Simulation summary

| Compound | Symmetry | System | Functional | Remark | Result |
|---|---|---|---|---|---|
| Ga$_{3}$As$_{2}$PO$_{12}$ | C2 | - | r²SCAN | doubtful | hole mass (harmonic mean over directions) 5.563 m_e |
| ordered SnS$_{1.25}$Se$_{0.75}$ | Pm | - | LAK | doubtful | hole mass (harmonic mean over directions) 0.475 m_e |
| InBr3 | C2/m | sheet, 1 layer | PBE+D3(BJ) | doubtful | hole mass (harmonic mean over directions) 0.957 m_e |
| Sr4H4BrCl3 | I4mm | - | PBE | doubtful | hole mass (harmonic mean over directions) 7.569 m_e |
| MoW$_{3}$S$_{4}$Te$_{4}$ | Pm | - | LDA | - | hole mass (harmonic mean over directions) 1.199 m_e |
| ordered Hf$_{0.5}$Zr$_{0.5}$O$_{2}$ | - | freestanding sheet | PBEsol | - | hole mass (harmonic mean over directions) 1.708 m_e |
| MgSn3O4 | P21/m | - | PBEsol | - | hole mass (harmonic mean over directions) 6.223 m_e |
| Ba2SrHf2TiO9 | Cmmm | - | PBEsol+U | doubtful | hole mass (harmonic mean over directions) 1.354 m_e |
| monoclinic Sb2SSeTe | P21/m, #11 | nanosheet, 2L | PBE+D3(BJ) | - | hole mass (harmonic mean over directions) 1.101 m_e |
| Mg$_{8}$As$_{4}$Br$_{3}$Cl | R$\bar{3}$m | - | PBE | doubtful | hole mass (harmonic mean over directions) 0.257 m_e |
| Ti$_{6}$ZrHfO$_{16}$ | P1 | - | LDA | doubtful | hole mass (harmonic mean over directions) 2.950 m_e |
| PtPdTe$_{4}$O$_{10}$ | P$\bar{1}$ | - | rVV10 | doubtful | hole mass (harmonic mean over directions) 2.385 m_e |
| Ga$_{2}$BAl$_{3}$N$_{6}$ | P31m | - | r²SCAN | - | hole mass (harmonic mean over directions) 0.592 m_e; energy of mixing from GaAlN2 and BAlN2 in the P3m1 structure -38.73 meV/atom |
| Zn$_{3}$Cd$_{2}$MgO$_{6}$ | Cm | - | PBEsol | - | hole mass (harmonic mean over directions) 0.352 m_e |
| SnHf$_{2}$SiO$_{8}$ | I$\bar{4}$m2 | - | PBE | - | hole mass (harmonic mean over directions) 3.716 m_e; Young's modulus (Hill average) 174.8 GPa; highest zone-centre vibration of the computed cell 907.0 cm⁻¹ |
| Sc2TaNbO8 | P2 | - | PBE | doubtful | hole mass (harmonic mean over directions) 2.469 m_e |
| SnAlScPbO6 | R3 | - | PBEsol | - | hole mass (harmonic mean over directions) 1.796 m_e; energy of mixing from PbAl2SnO6 and PbSc2SnO6 in the R3 structure -11.41 meV/atom |
| SnGe2N4 | P21/m | - | PBEsol | doubtful | hole mass (harmonic mean over directions) 5.601 m_e |
| ordered Si$_{1.5}$Ge$_{1.5}$N$_{4}$ | R$\bar{3}$m | - | LDA | - | hole mass (harmonic mean over directions) 0.809 m_e |
| Zn$_{2}$NaKF$_{6}$ | Fm$\bar{3}$m | - | PBE | doubtful | hole mass (harmonic mean over directions) 1.137 m_e |
| Li$_{8}$Ge$_{2}$SO$_{7}$ | Pm | - | PBE | doubtful | hole mass (harmonic mean over directions) 1.657 m_e |
| Al$_{6}$P$_{3}$SbAs$_{2}$ | Pm | - | r²SCAN | - | hole mass (harmonic mean over directions) 0.321 m_e; energy of mixing from Al2PAs and Al2PSb in the Pm structure 14.10 meV/atom |
| Mg4Zn2S3Te3 | Cm | - | r²SCAN | - | hole mass (harmonic mean over directions) 0.445 m_e; highest zone-centre vibration of the computed cell 350.7 cm⁻¹; energy of mixing from Mg2STe and Zn2STe in the P3m1 structure 8.171 meV/atom |
| Hf$_{4}$As$_{2}$O$_{4}$BrCl | P1 | - | PBE | - | hole mass (harmonic mean over directions) 0.627 m_e; energy of mixing from Hf2AsO2Cl and Hf2AsO2Br in the P21 structure 1.063 meV/atom |
| SnPbS$_{2}$ | P2$_{1}$/m | freestanding sheet, 2-layer-thick film | LDA | - | hole mass (harmonic mean over directions) 0.383 m_e |
| ZnBe$_{5}$Hg$_{3}$Cd$_{3}$S$_{12}$ | P31m | - | r²SCAN | - | hole mass (harmonic mean over directions) 0.479 m_e; energy of mixing from CdHgZn2S4 and CdHgBe2S4 in the P3m1 structure -0.251 meV/atom |
| Nb$_{2}$ScLaO$_{8}$ | I$\bar{4}$ | - | PBEsol | - | hole mass (harmonic mean over directions) 1.694 m_e |
| TiZrPbSnO$_{6}$ | Pmm2 | - | LDA+U | doubtful: it relaxed to a cell whose proportions differ from the given one's by over 8% | hole mass (harmonic mean over directions) 0.462 m_e; energy of mixing from Pb2ZrTiO6 and Sn2ZrTiO6 in the P4mm structure 0.838 meV/atom |
| MgNa$_{4}$Te$_{2}$BrCl | I4mm | - | LDA | - | hole mass (harmonic mean over directions) 0.505 m_e; highest zone-centre vibration of the computed cell 293.3 cm⁻¹ |
| ZrSSe | P3m1 | freestanding sheet, 2-layer-thick film | GLLB-SC | - | hole mass (harmonic mean over directions) 0.265 m_e |
| Fe2TaVO8 | Amm2 | - | r²SCAN | doubtful | hole mass (harmonic mean over directions) 3.040 m_e |
| Zn$_{5}$Mg$_{3}$Cd$_{2}$Te$_{10}$ | Pm | - | PBE+D3 | - | hole mass (harmonic mean over directions) 0.282 m_e |